First-principles data

We ran DD-PBE0 on HSE06 geometries on a cobalt substitutional on indium (Co_{In}) in c-indium oxide (charge +1, spin 1/2, on the In site with 6 O at a mean 2.18 Å, about S6 symmetry, nucleus: In with 6 O at 2.14 to 2.23 Å, 6.35 Å from the atom with the most spin, mean of 6 alike) (remark: the isotropic part lacks core polarization) and found that its Fermi contact hyperfine parameter a of ¹¹⁵In is 1.34 MHz and its b(¹¹⁵In) (A∥ = a + 2b) is 0.07 MHz. When a lithium substitutional on zinc neighboring a nitrogen substitutional on oxygen (Li_{Zn}–N_{O}) in IGZO (P2/m) (Ga and Zn ordered in rows, charge -1, spin 1/2, on the O site with 2 Ga and 2 Zn at a mean 2.03 Å, about Cs symmetry, nucleus: In with 6 O at 2.15 to 2.22 Å, 3.14 Å from the atom with the most spin) is calculated with r²SCAN on HSE06 geometries (remark: the isotropic part lacks core polarization), the Fermi contact hyperfine parameter a of ¹¹⁵In is -34.9 MHz and the b(¹¹⁵In) (A∥ = a + 2b) is -0.44 MHz. When an indium interstitial (In_{i}) in ZB indium phosphide (charge +2, spin 1/2, about Td symmetry, nucleus: In with 4 P at 2.62 Å and 6 In at 3.14 Å, part of the defect and with the most spin) is calculated with DD-PBE0 on HSE06 geometries (remark: the isotropic part lacks core polarization), the Fermi contact hyperfine parameter a of ¹¹⁵In is 6458 MHz and the b(¹¹⁵In) (A∥ = a + 2b) is 0.00 MHz.